Computed values

- alpha-cristobalite SiO2 (101) surface carrying 4.9 × 10¹⁴ single silanols/cm², band of the symmetric C-H stretch of CH3 bonded to Ga (2 modes per cell) at the reacting site after the step O-H* + GaMe3 → O-GaMe2* + CH4, slab model with a cell area of 1.6 nm²: rev-vdW-DF2 (remark: not checked against measurements; the product may have lower forms) IR intensity per cell from the dynamic dipole normal to the surface 3.2 km/mol
- β-Si3N4(0001) with 6.0 NH2/nm² and 6.0 NH/nm², band of the Si-N stretch of NH2 bonded to Si (mixed with the motion of the slab's own bonds; 2 modes per cell) at the reacting site before the step N-H* + SiMe2(NMe2)2 → N-SiMe(NMe2)2* + CH4, slab model with a cell area of 1.5 nm²: rev-vdW-DF2 (remark: not checked against measurements) IR intensity per cell from the dynamic dipole normal to the surface 39 km/mol
- bare silicon (001) surface with a 2×1 reconstruction, band of the symmetric Si-Cl stretch of Cl bonded to Si (one mode per cell) at the reacting site after the step SiH2Cl2(g) → SiHCl2* + H* (at the two atoms of one dimer (bare Ge and bare Ge)), slab model with a cell area of 2.4 nm²: GGA-PBEsol (remark: not checked against measurements; the product may have lower forms; rough, from few k-points) in-plane IR intensity per cell (x + y) 4.3 km/mol
- H-covered In0.5Ga0.5P(001)-2×2, band of the rock of PH2 bonded to P (one mode per cell) at the reacting site after the step PH3(g) + H* → PH2* + H2(g) (at a surface P atom; with one H on each dimer), 1.3 nm² cell: GGA-PBEsol (remark: not checked against measurements; the product may have lower forms) IR intensity per cell from the dynamic dipole normal to the surface 0.1 km/mol
- hydroxylated α-Al2O3(0001) slab bearing 15.3 bridging OH per square nanometer of surface, band of the bend of OH bonded to two Al (3 modes per cell) at the reacting site after the step O-H* + SiCl4 → O-SiCl3* + HCl, slab model with a cell area of 1.4 nm²: GGA-PBEsol (remark: not checked against measurements; the product may have lower forms; less sure, as it couples to atoms that were held; rough, from few k-points) in-plane IR intensity per cell (x + y) 700 km/mol
- hydroxylated monoclinic HfO2(-111), with 2.3 terminal OH and 2.3 bridging OH per nm², band of the antisymmetric deformation of CH3 bonded to Si (4 modes per cell) at the reacting site after the step O-H* + SiMe2(NMe2)2 → O-SiMe2(NMe2)* + HNMe2, 1.3 nm² cell: rev-vdW-DF2 (remark: not checked against measurements; the product may have lower forms) IR intensity per cell from the dynamic dipole normal to the surface 1.9 km/mol
- (10-10) surface of AlN with one NH2 group bonded to each outermost aluminum and one hydrogen atom to each outermost nitrogen, band of the antisymmetric C-H stretch of CH3 bonded to C (6 modes per cell) at the reacting site after the step N-H* + Hf(NEtMe)4 → N-Hf(NEtMe)3* + HNEtMe, slab model with a cell area of 0.9 nm²: GGA-PBEsol (remark: not checked against measurements; the product may have lower forms) IR intensity per cell from the dynamic dipole normal to the surface 20 km/mol
- Ge(100)-(2×1) with the dangling bond of each dimer atom saturated by H, band of the skeletal bend at Mo bonded to Cl, Ge and two O (one mode per cell) at the reacting site after the step Ge-H* + MoO2Cl2 → Ge-MoO2Cl* + HCl, slab model with a cell area of 1.3 nm²: r²SCAN+rVV10 (remark: not checked against measurements; this method's intensities are noisy on Si and Ge, and weak ones by twofold or more; the product may have lower forms) IR intensity per cell from the dynamic dipole normal to the surface 0.2 km/mol
- amorphous Ta2O5 with a surface OH density of 4.7 nm⁻², band of the torsion of OH bonded to Ta (mixed with the Ta-O stretch of OH bonded to Ta; one mode per cell), slab model with a cell area of 1.3 nm²: GGA-PBEsol (remark: not checked against measurements; one small patch, and a learned potential made the glass; rough, from few k-points) in-plane IR intensity per cell (x + y) 120 km/mol
- OH/4H-SiC(0001) (1 ML, Si on-top sites), band of the rock of CH3 bonded to Si (mixed with the antisymmetric Si-C stretch of CH3 bonded to Si; the 2nd highest in wavenumber of 3 such; 2 modes per cell) at the reacting site after the step O-H* + SiMe3(NMe2) → O-SiMe3* + HNMe2, slab model with a cell area of 1.0 nm²: r²SCAN+rVV10 (remark: not checked against measurements; an idealized termination; the product may have lower forms) IR intensity per cell from the dynamic dipole normal to the surface 1.8 km/mol